Calculated properties

| formula | symmetry | case | experimental value | theory | remark | result |
|---|---|---|---|---|---|---|
| tetragonal O3PbTi | - | +0.8% biaxial strain in the (110) plane | - | PBE0 | - | computed VBM–CBM gap 3.67 eV |
| InMo4Se8 | #216 | - | - | PET-OMat-S (machine-learned potential) | - | atomic volume 21.8 Å³ per atom |
| Cd | #229 | - | Cd (P63/mmc): band gap = 0 eV (a metal, no gap) | r²SCAN+D3(BJ) | - | computed VBM–CBM gap 0.00 eV |
| Cr3N7Ti4 | #12 | - | - | SevenNet-l3i5 (machine-learned potential) | - | lowest optical phonon frequency at Γ (imaginary shown as negative) 75.54 1/cm |
| O9Pb3Ru2Sn | #123 | - | - | PBEsol | - | magnetization M 0.25 μB/atom |
| HfN2Ti | #187 | - | - | revPBE | doubtful | average band velocity magnitude at E_F 3.994 10⁵ m/s |
| ClOPSb2 | #129 | - | - | RPBE | - | D(E) averaged from about 0.2 eV below to about 0.2 eV above E_F 0.181 states/eV per atom |
| Be2CaN2 | #164 | - | - | PBEsol | - | c13 78.66 GPa; c33 425.3 GPa; c44 155.6 GPa; Hill-averaged Poisson ratio 0.158; longitudinal sound velocity v_l (polycrystalline) 10.65 km/s; v_t (polycrystal) 6.790 km/s |